DFT results

In2Hf3P2 (R-3m)
functional: r²SCAN
density ρ: 9.35 g cm⁻³
ΔE vs. competing phases: 151 meV/atom
E_coh per atom: 5.17 eV per atom
DOS at the Fermi level: 0.70 per eV per atom

Lu3S4 (Cmmm)
functional: r²SCAN
density ρ: 6.95 g cm⁻³
ΔE vs. competing phases: 7 meV/atom
E_coh per atom: 5.80 eV per atom
DOS at the Fermi level: 0.21 per eV per atom

Ca2La(O2)2F3 (Cmcm)
functional: r²SCAN
density ρ: 4.22 g cm⁻³
E_coh per atom: 5.30 eV per atom

CaThNb2O8 (I-4)
functional: r²SCAN
density ρ: 6.17 g cm⁻³
E_coh per atom: 7.03 eV per atom
experiment: CaThNb2O8 (monoclinic, C2/c): density 6.18 g/cm³ (powder)

Al2V4O13 (C2/m)
functional: r2SCAN+U
density ρ: 3.68 g cm⁻³
ΔE vs. competing phases: 35 meV/atom

CuRhSi (Pnma)
functional: r²SCAN
density ρ: 8.67 g cm⁻³
ΔE vs. competing phases: 84 meV/atom
E_coh per atom: 5.15 eV per atom
DOS at the Fermi level: 0.38 per eV per atom

AlScCO (P-3m1)
functional: r2SCAN+rVV10
density ρ: 3.53 g cm⁻³
ΔE vs. competing phases: 182 meV/atom
E_coh per atom: 6.41 eV per atom

Sr2Pr2As3Br (R-3m)
functional: r2SCAN+rVV10
density ρ: 5.27 g cm⁻³
ΔE vs. competing phases: 18 meV/atom